| formula | space group | system | method | remark | calculated band gap [eV] | lab value |
|---|---|---|---|---|---|---|
| GdSn3 | No. 123 | ε = -1.5% along [110], all other strain components zero | HSE06 | - | 0.00 | - |
| Ca2TiSnPN3 | No. 6 | +2.4% (001) biaxial strain | HSE06 | - | 1.01 | - |
| C6FCl2N3O6 | No. 5 | 1.5 GPa | LMBJ | - | 3.26 | - |
| Br (bromine) | No. 139 | - | r2SCAN | - | 0.00 | - |
| HgAlBSnO6 | No. 146 | - | r2SCANh | - | 2.69 | - |
| Rh2CoAs | No. 139 | keeping the Rh2CoSb lattice | WC | - | 0.00 | - |
| NbSn2Se2Te4 | No. 156 | - | PBEsol+SOC | - | 0.00 | - |
| PdAs2O6 (palladium metaarsenate) | No. 162 | - | LAK | - | 0.00 | - |
| Hf2Ti2NbN5 | No. 166 | biaxially strained by +2.4% in the (0001) plane, cell otherwise fixed | HSE06 | - | 0.00 | - |
| Ti6O | No. 163 | +2% (0001) biaxial strain | r2SCAN | - | 0.00 | - |
| Ti8Fe6IrPt | No. 139 | -1% (110) biaxial strain | HSE12s | - | 0.00 | - |
| Ag3InAl2Se6 | No. 82 | - | B3PW91 | - | 2.01 | - |
| MgZn2Cl6 | No. 12 | - | revM11 | - | 11.35 | - |
| Li2AgF3 | No. 164 | 6 GPa | PBEsol | - | 2.15 | - |
| SnBiSe3 | No. 148 | -0.8% (0001) biaxial strain | r2SCANh | - | 0.87 | - |
| Y3PSb2 | No. 164 | biaxially strained by +1.5% in the (0001) plane, cell otherwise fixed | LDA | - | 0.00 | - |
| Sr2ReCdO6 | Fm-3m | - | LDA+U | - | 0.00 | - |
| TaSe2 | R-3m | +0.8% uniaxial strain along [1-100] | HSE06+D3(BJ) | - | 0.00 | unstrained TaSe2 (2H, P63/mmc): band gap 0 eV (a metal, no gap) |
| AsS (arsenic monosulfide) | No. 225 | 4.5 GPa | HSE06+D3(BJ) | - | 0.00 | AsS (realgar, P21/c) at ambient pressure: band gap 2.5 eV |
| C4H4N8 | No. 14 | 0.5 GPa | r2SCAN+D4 | - | 2.47 | - |
| Sr2ReRhO6 | No. 148 | - | PBEsol | - | 0.00 | - |
| Ag2HgSiS2Te2 | No. 5 | - | HSE06 | - | 1.15 | - |
| Ge6Se5Te | C2/m | at 1 GPa | WC | - | 0.00 | - |
| CoNi3Se4 | No. 215 | - | HSE06 | doubtful | 0.00 | - |
| Cs2SnIClBr2 | No. 6 | - | RS-DDH | - | 2.28 | - |
| WCo4Rh4 | No. 8 | +2% (100) biaxial strain | PBEsol | - | 0.00 | - |
| C8H6N2O2Te4 | P-1 | - | r2SCAN+D3(BJ) | - | 0.00 | - |
| Ba2GaO3Br | No. 129 | 3 GPa | HSE06 | - | 3.52 | - |
| TiRhPtCu | No. 47 | 1.5 GPa | SG4 | - | 0.00 | - |
| Mo2S2SeTe | - | 2D slab | GW (G0W0@r2SCAN) | - | 2.12 | - |
| PbSnSe2 | Amm2 | - | rev-vdW-DF2 | - | 0.43 | - |
| Ag3TiF7 | Cm | - | HSE06 | - | 2.90 | - |